Relaxed structures from a DFT study of interstitial P in Ga3AlAs4 (P-43m)

They can include metastable forms and reference structures, such as a clean host or a free molecule. Learned potentials proposed many of the starting structures, and made any amorphous part.

A periodic cell (Al6As24Ga18P, charge -3), relaxed in r2SCAN with forces of up to 0.15 eV/Å left:
49
Lattice="-5.6712 -5.6712 5.6712 -5.6712 5.6712 5.6712 -5.6712 0 -11.3425" pbc="T T T"
Ga -8.425 0.075 -8.518
As -7.107 1.553 -7.003
Al -5.675 0.028 -5.695
Ga -8.608 -2.781 -5.634
Ga -8.177 2.823 -5.144
As -7.126 -1.363 -4.262
As -4.099 1.281 -4.267
As -12.752 -1.24 -4.249
As -9.929 1.414 -4.191
As -10.155 -3.926 -4.14
Ga -5.684 -2.822 -2.896
Ga -2.658 -0.062 -2.867
Ga -11.427 2.86 -2.861
Ga -8.572 -0.035 -2.754
Ga -11.426 -2.556 -2.694
Ga -5.269 2.532 -2.56
As -7.163 -4.234 -1.525
As -4.227 -1.402 -1.522
As -12.884 1.475 -1.457
As -9.976 4.288 -1.503
As -7.071 1.336 -1.347
As -10.041 -1.275 -1.198
Al -16.716 -0.036 -0.058
Ga -8.634 2.813 -0.092
Ga -8.533 -2.822 -0.024
Al -5.645 -0.097 -0.02
Al -11.818 -0.097 0.167
P -14.452 -0.654 0.369
As -7.136 4.202 1.227
As -1.341 -1.33 1.321
As -4.156 1.331 1.269
As -10.071 1.368 1.333
As -7.108 -1.421 1.422
As -12.284 -1.653 2
Ga -5.685 2.759 2.497
Ga -14.274 0.011 2.627
Ga -5.65 -2.8 2.805
Ga -8.572 0.02 2.788
As -4.422 4.188 3.85
As -7.07 1.464 4.118
As -4.229 -1.334 4.194
As -6.931 -4.294 4.257
As -9.748 -1.439 4.389
Al -11.375 0.015 5.547
Al -5.646 0.09 5.601
Ga -8.448 2.919 5.573
Ga -8.291 -2.835 5.711
As -9.974 1.537 6.918
Ga -8.689 0.08 8.389

A periodic cell (Al6As24Ga18P, charge -1), relaxed in r2SCAN with forces of up to 0.24 eV/Å left:
49
Lattice="-5.6712 -5.6712 5.6712 -5.6712 5.6712 5.6712 -5.6712 0 -11.3425" pbc="T T T"
As -7.049 1.396 -7.114
Ga -8.5 -2.6 -5.786
Al -5.652 -0.025 -5.676
Ga -8.471 2.818 -5.687
Al -11.194 5.555 -5.665
As -10.479 -3.456 -4.712
As -4.16 1.319 -4.287
As -9.911 1.411 -4.274
As -7.072 -1.389 -4.232
Ga -2.751 -0.053 -2.869
Ga -8.518 0.007 -2.83
Ga -5.531 2.671 -2.812
Ga -11.361 2.784 -2.849
Ga -11.401 -2.649 -2.69
As -4.228 -1.455 -1.477
As -12.808 1.443 -1.395
As -7.061 1.367 -1.405
As -9.916 -1.337 -1.32
As -9.951 4.128 -1.339
Ga -8.489 -2.847 0.002
Al -5.634 -0.067 -0.045
Ga -8.5 2.748 0.036
Al -11.439 0.005 0.08
P -14.817 0.331 1.011
As -4.194 1.398 1.266
As -7.066 -1.436 1.404
As -9.938 1.369 1.447
As -7.048 4.18 1.38
As -12.608 -1.62 1.487
Ga -2.767 0.068 2.69
Ga -5.61 2.727 2.723
Ga -5.643 -2.836 2.822
Ga -8.5 -0.042 2.825
Ga -11.348 2.794 2.821
Ga -14.052 -0.287 3.019
As -4.221 -1.256 4.074
As -4.25 4.132 4.133
As -7 -4.339 4.231
As -9.878 -1.464 4.24
As -7.071 1.4 4.199
As -12.754 1.38 4.261
Ga -8.395 -2.836 5.624
Al -5.652 0.008 5.634
Ga -8.475 2.826 5.626
Al -11.316 -0.038 5.654
As -9.932 1.436 7.042
As -7.043 4.232 7.044
As -7.129 -1.306 7.102
Ga -8.57 0.045 8.507

A periodic cell (Al6As24Ga18P, charge +1), relaxed in r2SCAN with forces of up to 0.16 eV/Å left:
49
Lattice="-5.6712 -5.6712 5.6712 -5.6712 5.6712 5.6712 -5.6712 0 -11.3425" pbc="T T T"
As -6.988 1.298 -7.186
Ga -8.502 -2.786 -5.672
Al -5.599 -0.051 -5.684
Ga -8.577 2.021 -5.587
P -9.135 4.152 -5.173
As -7.052 -1.412 -4.256
As -4.251 1.415 -4.258
As -9.938 -4.129 -4.216
As -10.092 1.045 -4.05
Ga -5.713 2.838 -2.904
Ga -11.249 2.915 -2.911
Ga -5.623 -2.783 -2.826
Ga -11.373 -2.71 -2.827
Ga -2.801 0.049 -2.83
Ga -8.445 -0.137 -2.712
As -12.714 1.548 -1.459
As -4.22 -1.35 -1.437
As -7.086 1.444 -1.433
As -9.829 4.282 -1.449
As -7.042 -4.122 -1.345
As -9.936 -1.433 -1.316
Al -11.262 0.179 -0.069
Al -5.66 0.032 -0.021
Ga -8.437 2.89 0.007
Ga -8.503 -2.808 0.084
As -7.076 -1.357 1.414
As -12.692 -1.103 1.432
As -4.242 1.423 1.402
As -9.868 1.505 1.424
As -7.029 4.307 1.432
Ga -2.815 -0.049 2.75
Ga -5.667 -2.794 2.799
Ga -8.481 0.05 2.818
Ga -5.628 2.832 2.832
Ga -14.151 0.208 2.936
As -7.111 -4.149 4.235
As -9.977 -1.362 4.179
As -4.23 -1.407 4.211
As -7.058 1.446 4.258
Ga -8.598 -2.806 5.614
Al -5.742 -0.107 5.617
Ga -8.483 2.899 5.611
Al -5.675 -5.516 5.663
Al -11.321 0.053 5.657
As -9.91 1.516 7.014
As -7.028 4.28 7.003
As -7.178 -1.425 7.053
Ga -8.394 0.207 8.376
As -9.958 -1.082 9.717

A periodic cell (Al6As24Ga18P, charge +3), relaxed in r2SCAN with forces of up to 0.12 eV/Å left:
49
Lattice="-5.6712 -5.6712 5.6712 -5.6712 5.6712 5.6712 -5.6712 0 -11.3425" pbc="T T T"
As -7.066 1.366 -7.118
Ga -8.506 -2.686 -5.674
Al -5.659 0.012 -5.653
Ga -8.506 2.708 -5.674
As -9.925 -4.229 -4.247
As -7.054 -1.395 -4.231
As -9.937 1.36 -4.234
Ga -11.248 2.938 -2.928
Ga -11.425 -2.735 -2.755
Ga -8.479 -0.005 -2.828
Ga -2.836 -0.023 -2.823
Ga -5.561 2.727 -2.737
As -7.055 -4.225 -1.392
As -9.877 -1.437 -1.417
As -4.261 -1.412 -1.42
As -12.752 1.449 -1.432
As -7.103 1.413 -1.402
As -9.922 4.247 -1.371
Ga -8.481 -2.841 0.026
P -14.167 -0.01 -0.002
Al -11.235 0.014 -0.001
Al -5.668 -0.008 -0.004
Al -0.104 0.008 -0.002
Ga -8.49 2.818 0.024
As -9.896 -4.266 1.409
As -12.744 -1.434 1.43
As -7.077 -1.409 1.413
As -1.467 -1.435 1.413
As -9.906 1.433 1.449
As -4.233 1.407 1.397
As -7.088 4.263 1.415
Ga -5.766 2.728 2.732
Ga -5.679 -2.83 2.818
Ga -8.5 -0.021 2.822
Ga -2.858 -0.006 2.827
Ga -11.328 2.84 2.842
Ga -14.165 0.016 2.964
As -7.098 -4.235 4.216
As -4.287 -1.394 4.227
As -4.266 4.237 4.24
As -9.92 -1.406 4.257
As -7.111 1.412 4.257
Ga -8.517 -2.856 5.644
Al -5.685 0.011 5.649
Ga -8.529 2.83 5.64
Al -11.343 -0.015 5.67
As -7.087 -1.428 7.044
As -9.953 1.443 7.057
Ga -8.518 0.017 8.379

A periodic cell (Al6As24Ga18P, charge -2, atomic moments summing to 0.5 μB), relaxed in r2SCAN with forces of up to 0.12 eV/Å left:
49
Lattice="-5.6712 -5.6712 5.6712 -5.6712 5.6712 5.6712 -5.6712 0 -11.3425" pbc="T T T"
As -9.888 -1.433 -7.092
As -7.114 1.407 -7.083
Al -5.692 -0.014 -5.664
Ga -8.561 2.777 -5.658
Ga -8.485 -2.805 -5.596
Al -11.298 -0.051 -5.614
As -10.048 -4.249 -4.287
As -4.283 1.407 -4.237
As -10.023 1.475 -4.209
As -7.213 -1.108 -4.128
Ga -2.84 0.004 -2.854
Ga -11.372 -2.847 -2.808
Ga -5.767 -2.786 -2.841
Ga -5.7 2.767 -2.781
Ga -11.419 2.882 -2.776
Ga -8.577 0.214 -2.725
As -12.824 1.261 -1.64
As -9.913 -1.416 -1.419
As -4.256 -1.418 -1.439
As -9.904 4.312 -1.449
As -7.094 -4.231 -1.313
As -7.103 1.47 -1.272
Al -11.338 -0.042 -0.002
Al -5.685 -0.039 0.023
Ga -8.536 -2.835 0.058
Ga -8.588 2.877 0.069
P -12.346 1.703 1.009
As -12.742 -1.569 1.398
As -1.468 -1.414 1.396
As -4.283 1.406 1.424
As -7.029 -1.49 1.461
As -9.719 1.268 1.504
As -7.092 4.244 1.455
Ga -13.933 0.224 2.572
Ga -5.616 -2.898 2.846
Ga -2.845 0.012 2.819
Ga -8.356 -0.062 2.927
Ga -5.69 2.814 2.867
As -7.094 -4.281 4.229
As -4.252 4.244 4.231
As -9.921 -1.441 4.251
As -7.028 1.384 4.344
Ga -8.53 -2.894 5.636
Al -5.711 5.635 5.647
Al -11.377 -0.046 5.669
Ga -8.527 2.813 5.657
As -7.096 -1.511 7.026
As -9.966 1.374 7.015
Ga -8.557 -0.076 8.333

A periodic cell (Al6As24Ga18P, atomic moments summing to 0.5 μB), relaxed in r2SCAN with forces of up to 0.23 eV/Å left:
49
Lattice="-5.6712 -5.6712 5.6712 -5.6712 5.6712 5.6712 -5.6712 0 -11.3425" pbc="T T T"
Ga -8.437 -0.01 -8.499
As -9.879 -1.39 -7.065
As -7.032 1.409 -7.063
Al -11.228 -5.573 -5.602
Ga -8.473 -2.798 -5.632
Al -11.318 -0.009 -5.637
Al -5.625 0.016 -5.625
Ga -8.359 2.714 -5.5
As -12.681 4.284 -4.292
As -12.733 -1.408 -4.182
As -7.053 -1.396 -4.22
As -9.916 1.394 -4.197
As -9.88 -4.145 -4.141
Ga -5.64 -2.822 -2.811
Ga -8.481 -0.011 -2.792
Ga -2.767 0.001 -2.83
Ga -14.05 0.12 -2.809
Ga -11.288 2.908 -2.842
Ga -11.296 -2.767 -2.734
As -7.042 -4.215 -1.362
As -4.217 -1.396 -1.438
As -7.071 1.405 -1.385
As -12.655 1.525 -1.377
As -9.913 4.315 -1.437
As -9.896 -1.373 -1.328
P -14.84 -0.961 -0.665
Ga -8.597 2.802 -0.074
Ga -8.479 -2.817 0.048
Al -5.649 -0.033 -0.004
Al -11.347 0.009 0.068
As -7.193 4.185 1.303
As -4.185 1.345 1.373
As -9.876 -4.237 1.465
As -7.06 -1.404 1.457
As -9.922 1.42 1.452
As -12.656 -1.452 1.558
Ga -5.833 2.571 2.628
Ga -11.255 -2.855 2.947
Ga -5.635 -2.809 2.87
Ga -14.109 0.042 2.877
Ga -8.52 -0.023 2.866
As -7.056 -4.203 4.309
As -9.904 -1.394 4.339
As -7.104 1.362 4.291
Ga -8.467 2.894 5.645
Ga -8.479 -2.794 5.713
Al -11.333 0.009 5.739
As -9.867 1.493 7.086
As -10.755 -0.988 9.045

A periodic cell (Al6As24Ga18P, charge +2, atomic moments summing to 0.5 μB), relaxed in r2SCAN with forces of up to 0.10 eV/Å left:
49
Lattice="-5.6712 -5.6712 5.6712 -5.6712 5.6712 5.6712 -5.6712 0 -11.3425" pbc="T T T"
As -7.051 1.379 -7.132
Ga -8.461 -2.756 -5.717
Al -5.645 0.009 -5.66
Ga -8.493 2.673 -5.678
As -7.065 -1.394 -4.257
As -9.925 -4.141 -4.238
As -9.943 1.391 -4.239
Ga -11.322 2.875 -2.865
Ga -5.648 -2.804 -2.845
Ga -11.412 -2.722 -2.759
Ga -8.489 -0.003 -2.849
Ga -2.811 -0.001 -2.838
Ga -5.578 2.701 -2.717
As -7.038 -4.197 -1.384
As -9.893 -1.4 -1.407
As -4.24 -1.394 -1.437
As -7.115 1.396 -1.39
As -12.734 1.45 -1.448
As -9.923 4.26 -1.413
Ga -8.488 -2.812 0.019
Al -11.298 0.047 -0.019
Al -5.663 -0.012 -0.01
Al -0.087 0.021 -0.005
Ga -8.508 2.842 0.005
P -14.508 -0.388 0.3
As -9.893 -4.254 1.408
As -7.075 -1.4 1.419
As -9.917 1.441 1.429
As -4.226 1.412 1.383
As -7.08 4.262 1.399
As -12.663 -1.442 1.463
Ga -5.787 2.698 2.724
Ga -5.655 -2.809 2.815
Ga -8.516 -0.01 2.813
Ga -2.838 -0.006 2.802
Ga -14.155 0.047 2.981
As -7.078 -4.218 4.214
As -4.245 -1.393 4.226
As -9.92 -1.417 4.251
As -7.119 1.394 4.258
Al -5.658 0.005 5.643
Ga -8.514 2.855 5.638
Ga -8.491 -2.835 5.651
Al -11.322 0.001 5.669
As -7.08 -1.4 7.055
As -9.928 1.454 7.055
As -7.096 4.248 7.07
Ga -8.472 0.068 8.416
As -9.943 -1.434 9.792

A periodic cell (Al6As24Ga18P, charge +1), relaxed in r2SCAN with forces of up to 0.16 eV/Å left:
49
Lattice="-5.6712 -5.6712 5.6712 -5.6712 5.6712 5.6712 -5.6712 0 -11.3425" pbc="T T T"
As -7.058 -1.393 -9.905
As -7.039 1.459 -7.192
Al -5.463 0.128 -5.859
Ga -8.384 -2.635 -5.754
Ga -8.504 2.778 -5.765
Al -11.29 -5.637 -5.619
As -6.98 -1.222 -4.357
As -9.952 -3.894 -4.346
As -9.906 1.409 -4.296
Ga -11.46 -2.598 -2.876
Ga -5.584 -2.63 -2.943
Ga -8.483 0.028 -2.858
Ga -11.447 2.678 -2.895
Ga -2.749 0.051 -2.814
Ga -5.591 2.759 -2.844
P -9.106 -4.452 -2.259
As -7.009 -3.899 -1.397
As -9.934 -1.314 -1.407
As -4.196 -1.329 -1.413
As -12.879 1.385 -1.431
As -7.048 1.4 -1.423
As -10.077 3.833 -1.256
Al -5.623 0.049 0.017
Al -11.361 0.101 -0.001
Ga -8.471 -2.609 0.119
Ga -8.439 2.684 0.117
As -12.634 -1.579 1.292
As -9.8 -4.224 1.396
As -4.225 1.478 1.413
As -7.089 4.284 1.392
As -7.049 -1.262 1.514
As -9.939 1.396 1.512
Ga -5.658 -2.771 2.83
Ga -2.819 0.048 2.792
Ga -5.674 2.872 2.813
Ga -14.218 -0.879 2.883
Ga -8.523 0.036 2.941
As -4.237 -1.338 4.207
As -7.021 -4.196 4.288
As -9.948 -1.418 4.26
As -7.088 1.49 4.254
As -4.275 4.27 4.261
Al -11.399 0.032 5.601
Al -5.669 0.054 5.621
Ga -8.498 -2.795 5.672
Ga -8.482 2.896 5.662
As -7.177 -1.255 7.03
As -9.993 1.491 7.017
Ga -8.649 0.042 8.465

A periodic cell (Al6As24Ga18P, atomic moments summing to 0.5 μB), relaxed in r2SCAN with forces of up to 0.24 eV/Å left:
49
Lattice="-5.6712 -5.6712 5.6712 -5.6712 5.6712 5.6712 -5.6712 0 -11.3425" pbc="T T T"
As -7.173 1.327 -7.099
Ga -8.554 -2.899 -5.733
Al -5.702 -0.034 -5.708
Ga -8.546 2.807 -5.724
As -9.974 -4.298 -4.295
As -7.096 -1.513 -4.345
As -9.972 1.394 -4.314
As -4.29 1.391 -4.289
Ga -8.68 -0.238 -3.051
Ga -11.486 -2.971 -2.898
Ga -11.374 2.799 -2.871
Ga -2.906 0.051 -2.765
As -10.089 -1.582 -1.511
As -12.786 1.395 -1.48
As -9.946 4.243 -1.477
As -7.13 -4.269 -1.439
As -4.337 -1.417 -1.424
P -7.871 0.487 -1.047
As -6.445 2.237 -1.017
Al -11.336 -0.002 -0.107
Ga -8.565 -2.853 -0.041
Al -5.772 -0.072 0.042
Ga -8.586 2.975 0.101
As -12.815 -1.356 1.291
As -1.464 -1.449 1.417
As -9.95 1.405 1.393
As -4.305 1.373 1.429
As -7.116 -1.527 1.468
As -7.137 4.36 1.509
Ga -11.244 -2.62 2.599
Ga -2.909 -0.061 2.836
Ga -14.198 0.002 2.795
Ga -8.443 0.05 2.796
Ga -11.378 2.796 2.822
Ga -5.698 2.847 2.82
Ga -5.73 -2.93 2.879
As -4.32 -1.471 4.244
As -9.872 -1.3 4.191
As -7.103 1.458 4.248
As -4.283 4.247 4.229
As -7.152 -4.273 4.325
Al -5.731 -0.028 5.637
Ga -8.599 -2.827 5.659
Al -11.378 0 5.65
Ga -8.576 2.831 5.667
Al -5.722 5.616 5.668
As -7.146 -1.45 7.063
As -9.966 1.392 7.088
Ga -8.532 -0.029 8.476

A periodic cell (Al6As24Ga18P, atomic moments summing to 0.5 μB), relaxed in r2SCAN with forces of up to 0.20 eV/Å left:
49
Lattice="-5.6712 -5.6712 5.6712 -5.6712 5.6712 5.6712 -5.6712 0 -11.3425" pbc="T T T"
As -7.058 1.388 -7.1
Ga -8.454 -2.652 -5.842
Al -5.654 -0.034 -5.671
Ga -8.468 2.814 -5.679
As -10.51 -3.473 -4.691
As -4.182 1.323 -4.279
As -9.903 1.4 -4.276
As -12.699 4.242 -4.295
As -7.083 -1.425 -4.239
Ga -2.775 -0.068 -2.873
Ga -11.334 2.788 -2.861
Ga -8.503 0.001 -2.839
Ga -5.54 2.695 -2.809
Ga -11.442 -2.637 -2.662
As -4.228 -1.457 -1.461
As -12.768 1.406 -1.423
As -7.057 1.368 -1.416
As -9.89 -1.36 -1.338
As -9.942 4.135 -1.349
Ga -8.488 -2.866 0.01
Al -5.639 -0.062 -0.04
Ga -8.481 2.755 0.03
Al -11.375 -0.008 0.067
P -14.845 0.399 1.036
As -4.201 1.396 1.29
As -7.076 -1.432 1.399
As -9.915 1.377 1.445
As -7.041 4.191 1.386
As -12.612 -1.594 1.473
Ga -2.769 0.06 2.707
Ga -5.624 2.731 2.739
Ga -5.656 -2.831 2.806
Ga -8.494 -0.04 2.83
Ga -11.332 2.789 2.823
Ga -14.02 -0.276 3.039
As -4.226 -1.289 4.093
As -4.244 4.138 4.149
As -7.049 -4.301 4.204
As -9.883 -1.452 4.243
As -7.066 1.394 4.208
As -12.737 1.387 4.271
Ga -8.428 -2.826 5.636
Al -5.653 0.003 5.642
Ga -8.464 2.822 5.631
Al -5.595 5.582 5.583
Al -11.306 -0.032 5.664
As -7.14 -1.313 7.103
As -9.927 1.445 7.053
Ga -8.576 0.042 8.5

A periodic cell (Al6As24Ga18P, charge -1), relaxed in r2SCAN with forces of up to 0.18 eV/Å left:
49
Lattice="-5.6712 -5.6712 5.6712 -5.6712 5.6712 5.6712 -5.6712 0 -11.3425" pbc="T T T"
As -7.12 -1.431 -9.873
Ga -8.535 -0.009 -8.449
As -7.161 1.373 -6.99
As -9.933 4.265 -7.039
Ga -8.587 -2.989 -5.737
Ga -8.547 2.825 -5.603
Al -5.766 0.034 -5.48
As -7.194 -1.61 -4.349
As -9.992 -4.286 -4.204
As -12.775 -1.435 -4.217
As -10.018 1.418 -4.229
Ga -8.823 -0.282 -2.962
Ga -11.45 -2.913 -2.771
Ga -5.68 -2.822 -2.805
Ga -11.38 2.853 -2.765
Ga -2.862 0.063 -2.728
As -6.744 0.436 -2.276
As -7.094 -4.241 -1.385
As -12.773 1.344 -1.427
As -10.069 -1.534 -1.336
As -4.21 -1.448 -1.34
As -10.029 4.341 -1.332
P -6.666 2.214 -0.755
Al -5.716 0.07 -0.067
Ga -8.498 -2.835 0.048
Al -0.047 -0.014 0.04
Al -11.388 -0.02 0.062
Ga -8.624 3 0.115
As -7.079 -1.351 1.387
As -9.937 1.416 1.434
As -4.232 1.395 1.447
As -9.933 -4.173 1.509
As -12.818 -1.406 1.499
As -7.115 4.369 1.532
Ga -5.699 -2.802 2.822
Ga -8.423 0.085 2.831
Ga -5.642 2.871 2.829
Ga -11.302 -2.66 2.949
Ga -14.228 0.019 2.914
As -7.085 -4.205 4.305
As -4.281 -1.449 4.282
As -9.8 -1.26 4.28
As -7.021 1.449 4.261
Ga -8.52 -2.81 5.7
Al -11.346 0.017 5.705
Al -5.699 -0.02 5.687
Ga -8.469 2.797 5.683
As -9.926 1.429 7.119
Ga -8.533 -0.028 8.51

A periodic cell (Al6As24Ga18P, charge -1), relaxed in r2SCAN with forces of up to 0.18 eV/Å left:
49
Lattice="-5.6712 -5.6712 5.6712 -5.6712 5.6712 5.6712 -5.6712 0 -11.3425" pbc="T T T"
Ga -8.243 -0.127 -8.348
As -9.819 -1.512 -7
As -6.945 1.438 -7.038
Ga -8.424 2.845 -5.684
Ga -8.418 -2.915 -5.617
Al -5.576 -0.009 -5.642
As -12.668 -1.388 -4.284
As -7.021 -1.435 -4.254
As -9.877 1.414 -4.322
As -12.656 4.23 -4.281
As -9.863 -4.285 -4.227
Ga -11.269 -2.823 -2.853
Ga -14.108 0.02 -2.879
Ga -8.496 -0.002 -2.911
Ga -2.764 0.018 -2.861
Ga -11.248 2.825 -2.864
As -7.117 1.407 -1.52
As -15.491 -1.39 -1.426
As -9.852 -1.426 -1.439
As -4.181 -1.364 -1.407
As -12.681 1.413 -1.447
As -9.855 4.274 -1.439
Al -5.573 0.137 -0.077
Ga -8.422 2.867 -0.051
Ga -8.45 -2.848 0.009
Al -16.927 0.009 -0.018
Al -11.264 0.006 -0.033
P -4.626 2.21 0.42
As -7.006 -1.382 1.317
As -9.883 1.5 1.339
As -9.87 -4.238 1.435
As -12.688 -1.395 1.391
As -7.015 4.264 1.425
As -4.611 0.761 2.254
Ga -8.411 0.115 2.68
Ga -11.285 -2.809 2.844
Ga -5.602 -2.782 2.806
Ga -14.094 0 2.837
Ga -11.266 2.853 2.865
Ga -5.651 2.856 2.952
As -9.807 -1.258 4.069
As -6.965 -4.258 4.199
As -12.688 1.412 4.262
As -7.151 1.462 4.308
Ga -8.297 -2.681 5.453
Al -11.241 -0.036 5.642
Al -5.624 0.018 5.596
Ga -8.524 2.854 5.713
As -9.9 1.422 7.097

A periodic cell (Al6As24Ga18P, charge +1), relaxed in r2SCAN with forces of up to 0.15 eV/Å left:
49
Lattice="-5.6712 -5.6712 5.6712 -5.6712 5.6712 5.6712 -5.6712 0 -11.3425" pbc="T T T"
As -7.048 1.391 -7.103
As -9.992 4.146 -7.014
Al -5.587 -0.055 -5.766
Ga -8.334 2.923 -5.705
Ga -8.65 -2.804 -5.611
Al -11.398 0.077 -5.566
As -6.949 -1.54 -4.383
As -9.637 1.393 -4.293
As -9.957 -4.268 -4.198
As -12.785 -1.409 -4.201
Ga -8.284 -0.141 -2.919
Ga -11.34 -2.826 -2.81
Ga -2.798 0.027 -2.841
Ga -12.219 2.754 -2.809
P -10.137 2.263 -2.183
As -9.843 -1.406 -1.5
As -4.255 -1.382 -1.472
As -7.008 1.41 -1.47
As -9.525 4.357 -1.414
As -13.181 1.215 -1.305
Al -11.19 0.192 -0.218
Ga -8.473 -2.829 -0.043
Al -17 0.001 0.019
Al -5.64 0.004 -0.015
Ga -8.265 2.864 0.095
As -12.545 -1.326 1.288
As -1.614 -1.3 1.34
As -9.873 -4.278 1.352
As -7.07 -1.413 1.393
As -9.807 1.447 1.376
As -4.292 1.462 1.419
As -6.96 4.307 1.514
Ga -13.96 0.083 2.683
Ga -11.286 -2.838 2.773
Ga -8.498 -0.038 2.82
Ga -11.235 2.808 2.783
Ga -5.699 -2.799 2.865
Ga -2.94 0.08 2.879
Ga -5.702 2.776 2.909
As -9.913 -1.427 4.241
As -12.68 1.463 4.214
As -7.081 -4.24 4.284
As -4.324 -1.34 4.319
As -7.147 1.399 4.29
Al -11.32 0.015 5.649
Ga -8.602 2.838 5.62
Ga -8.499 -2.817 5.682
As -9.973 1.446 7.098
Ga -8.731 -0.142 8.47

A periodic cell (Al6As24Ga18P, atomic moments summing to 0.5 μB), relaxed in r2SCAN with forces of up to 0.18 eV/Å left:
49
Lattice="-5.6712 -5.6712 5.6712 -5.6712 5.6712 5.6712 -5.6712 0 -11.3425" pbc="T T T"
P -7.783 0.302 -6.787
Ga -8.551 -2.845 -5.688
Al -5.742 -0.103 -5.618
Ga -8.57 3.075 -5.51
As -9.971 -4.267 -4.261
As -9.904 1.416 -4.296
As -4.313 1.39 -4.253
As -7.1 -1.531 -4.17
Ga -11.263 -2.624 -3.026
Ga -8.445 0.044 -2.863
Ga -11.351 2.786 -2.854
Ga -2.916 -0.052 -2.843
Ga -5.699 2.853 -2.839
As -9.888 -1.304 -1.46
As -4.304 -1.468 -1.419
As -12.79 1.414 -1.428
As -7.091 1.447 -1.414
As -9.979 4.24 -1.417
As -7.143 -4.264 -1.316
As -12.291 -3.48 -1.047
Ga -8.594 -2.815 -0.005
Al -11.367 0.022 -0.002
Al -5.707 -0.018 -0.021
Al -0.038 -0.008 -0.031
Ga -8.547 2.828 0.005
As -7.136 -1.445 1.391
As -9.945 1.403 1.432
As -4.269 1.392 1.38
As -7.121 4.226 1.429
As -12.785 -1.258 1.556
Ga -3.004 -0.32 2.571
Ga -5.815 -2.97 2.772
Ga -8.524 -0.039 2.807
Ga -5.683 2.805 2.813
Ga -14.248 0.08 2.939
Ga -11.388 2.738 2.905
As -7.182 -4.329 4.242
As -4.42 -1.587 4.173
As -9.946 -1.424 4.242
As -7.097 1.38 4.178
Ga -8.529 -2.848 5.638
Al -5.648 0.01 5.574
Ga -8.533 2.751 5.584
Al -11.379 -0.051 5.684
As -7.128 -1.337 6.98
As -7.069 4.117 6.96
As -9.959 1.385 7.051
Ga -8.523 0.015 8.479
As -9.95 -1.397 9.886

A periodic cell (Al6As24Ga18P, charge -1), relaxed in r2SCAN with forces of up to 0.28 eV/Å left:
49
Lattice="-5.6712 -5.6712 5.6712 -5.6712 5.6712 5.6712 -5.6712 0 -11.3425" pbc="T T T"
As -9.998 -1.44 -7.003
As -7.139 1.287 -7.023
Ga -8.519 2.83 -5.688
Ga -8.512 -2.794 -5.6
Al -5.678 -0.087 -5.643
As -9.878 -4.352 -4.263
As -4.244 1.348 -4.27
As -9.952 1.425 -4.311
As -7.105 -1.423 -4.177
As -11.977 -1.042 -3.371
Ga -5.746 2.768 -2.95
Ga -2.825 -0.075 -2.868
Ga -8.592 -0.021 -2.825
Ga -11.358 2.807 -2.844
Ga -11.203 -3.132 -2.645
As -7.114 1.382 -1.451
As -4.26 -1.448 -1.429
As -12.808 1.488 -1.358
As -9.929 4.216 -1.431
As -9.831 -1.53 -1.299
Al -11.341 -0.017 -0.058
Al -5.701 -0.043 -0.021
Ga -8.501 2.801 -0.028
Ga -8.406 -2.915 0.075
As -12.765 -1.428 1.34
As -7.075 4.243 1.341
As -4.288 1.339 1.414
As -9.937 1.401 1.389
As -7.081 -1.418 1.461
Ga -14.139 -0.069 2.837
Ga -8.543 -0.015 2.839
Ga -11.348 2.791 2.837
Ga -5.692 2.843 2.763
Ga -5.676 -2.821 2.853
Ga -2.897 -0.079 2.864
As -10.016 -1.526 4.118
As -7.057 -4.35 4.2
As -7.08 1.455 4.185
As -4.252 4.209 4.202
As -12.714 1.354 4.262
Ga -8.617 -3.048 5.508
Al -11.249 -0.048 5.649
Ga -8.504 2.816 5.649
Al -5.828 -0.053 5.701
Al -5.658 5.605 5.66
P -7.953 -1.023 6.258
As -9.946 1.46 7.11
As -7.109 4.238 7.092
Ga -8.522 -0.003 8.523

A periodic cell (Al6As24Ga18P, charge -1), relaxed in r2SCAN with forces of up to 0.22 eV/Å left:
49
Lattice="-5.6712 -5.6712 5.6712 -5.6712 5.6712 5.6712 -5.6712 0 -11.3425" pbc="T T T"
Ga -8.427 -0.018 -8.509
As -9.884 -1.379 -7.069
As -7.036 1.401 -7.052
Ga -8.483 -2.804 -5.638
Al -11.335 -0.014 -5.635
Al -5.621 0.013 -5.623
Ga -8.375 2.689 -5.467
As -12.665 4.289 -4.31
As -9.913 -4.149 -4.16
As -12.744 -1.406 -4.178
As -7.063 -1.395 -4.221
As -9.935 1.373 -4.176
Ga -5.642 -2.818 -2.815
Ga -8.498 -0.023 -2.779
Ga -2.725 0.028 -2.824
Ga -14.161 0.053 -2.836
Ga -11.312 2.906 -2.829
Ga -11.308 -2.771 -2.733
As -4.209 -1.371 -1.468
As -7.051 -4.212 -1.366
As -7.075 1.402 -1.379
As -12.715 1.508 -1.424
As -9.91 4.317 -1.441
As -9.921 -1.371 -1.315
P -14.728 -0.966 -0.562
Ga -8.585 2.82 -0.06
Ga -8.488 -2.81 0.045
Al -16.833 0.003 0.011
Al -11.42 0.008 0.049
Al -5.641 -0.034 -0.006
As -7.158 4.196 1.32
As -4.177 1.345 1.366
As -9.95 1.418 1.427
As -9.868 -4.235 1.471
As -7.065 -1.396 1.452
As -12.648 -1.47 1.59
Ga -5.787 2.589 2.663
Ga -5.633 -2.804 2.859
Ga -8.534 -0.011 2.852
Ga -14.123 0.052 2.855
Ga -11.24 -2.856 2.972
As -7.026 -4.195 4.327
As -7.111 1.365 4.281
As -9.895 -1.379 4.352
Ga -8.467 2.93 5.619
Ga -8.461 -2.789 5.702
Al -11.32 0.037 5.748
As -9.855 1.546 7.045
As -10.699 -0.995 9.076
